According to r2SCAN (on a learned potential's structures, which DFT didn't relax again where its forces were small, with any size correction from that potential's own relaxations), cubic Mn(NO3)2 (Pa-3) (remark: here with no correction for the supercell's size) has a diffusion barrier of interstitial copper along the most favourable path of 0.502 eV.
According to r2SCAN (on a learned potential's structures, which DFT didn't relax again where its forces were small, with any size correction from that potential's own relaxations), M′-SmTaO4 has a diffusion barrier of interstitial copper along the most favourable path of 0.339 eV.
At the r2SCAN (on a learned potential's structures, which DFT didn't relax again where its forces were small, with any size correction from that potential's own relaxations) level, alpha-Zn3V2O8 shows a diffusion barrier of interstitial copper along the most favourable path of 0.733 eV.
According to r2SCAN (on a learned potential's structures, which DFT didn't relax again where its forces were small, with any size correction from that potential's own relaxations), PbZrO3 (Pbam) (remark: here with no correction for the supercell's size) has a diffusion barrier of interstitial copper along the most favourable path of 1.474 eV.
At the r2SCAN (on a learned potential's structures, which DFT didn't relax again where its forces were small, with any size correction from that potential's own relaxations) level, brownmillerite-type Ca2Al2O5 shows a diffusion barrier of interstitial copper along the most favourable path of 0.443 eV.
At the r2SCAN (on a learned potential's structures, which DFT didn't relax again where its forces were small, with any size correction from that potential's own relaxations) level, trigonal Gd3N2Se (P-3m1) shows a diffusion barrier of interstitial copper along the most favourable path of 1.013 eV.
According to r2SCAN (on a learned potential's structures, which DFT didn't relax again where its forces were small, with any size correction from that potential's own relaxations), Mg3NiO4 (Pm-3m) (ion: Cu, by: interstitial, directions: 1) (remark: here with no correction for the supercell's size) has a diffusion barrier of interstitial copper along the most favourable path of 0.6 eV.
According to r2SCAN (on a learned potential's structures, which DFT didn't relax again where its forces were small, with any size correction from that potential's own relaxations), Ho2MgO4 (Fd-3m) (ion: Cu, by: interstitial, directions: 1) has a diffusion barrier of interstitial copper along the most favourable path of 0.42 eV.